DFT results

With r2SCAN+rVV10 on r2SCAN geometries, we obtain for one impact of a neutral 50 eV Ar atom on SiO2(101) (α-cristobalite) with single silanols at 4.9 nm⁻² (perpendicular incidence, path 0.60 Å from H lying 0.1 Å above the top and 1.31 Å from O lying 0.3 Å below the top, slab temperature 0 K) (remark: not checked against measurements; a longer run might end differently; the slab is thin for this impact; one trajectory, not a mean) a lasting energy change of the relaxed slab holding the Ar and whatever left it, at rest, relative to the untouched slab and the free projectile of 6.52 eV.
Calculations on one impact of a neutral 5 eV Cl atom on reconstructed clean β-Si3N4(0001) (normal incidence, aimed 0.1 Å from the highest Si atom, along a line passing 0.10 Å from Si 0.6 Å below the top and 1.66 Å from N at the top, slab at 0 K) with RPBE on r2SCAN geometries (remark: not checked against measurements; one trajectory, not a mean) yield a lasting energy change of the relaxed slab holding the Cl and whatever left it, at rest, relative to the untouched slab and the free projectile of -1.12 eV.
With DFT (r2SCAN), we obtain for one impact of a neutral 15 eV Ar atom on rearranged form of amorphous Al2O3 with F (incident along the normal, aimed at a point 0.1 Å from the highest Al atom, on a line that passes 0.84 Å from F 1.3 Å above the top and 0.10 Å from Al at the top, slab at 0 K) (remark: not checked against measurements; one trajectory, not a mean; a learned potential made the glass) an energy of the relaxed post-impact slab and all outgoing species at rest, relative to the initial slab plus the isolated projectile of 1.37 eV.